With LAK on r²SCAN geometries, we obtain for tungsten-doped GeO2 in the rutile (P42/mnm) structure (W on 6.25% of Ge sites, 2.2×10²¹ W atoms per cm³) (neutral dopants in periodic images, cell of undoped host at r2SCAN, D2h, no SOC) (remark: not checked against measurements; another form is close in energy, and other methods may prefer it) a theoretical mean position of the second-lowest majority-spin W d level in the band gap above the VBM of 2.87 eV, a theoretical bottom of the second-lowest majority-spin W d level in the gap (above the valence band edge) of 2.77 eV, a theoretical top of the second-lowest majority-spin W d level in the gap (above the valence band edge) of 2.93 eV, a filling of the second-lowest spin-majority W d state in the bandgap of 100 % and a share on W of the second-lowest majority-spin W d level in the gap of 70 %.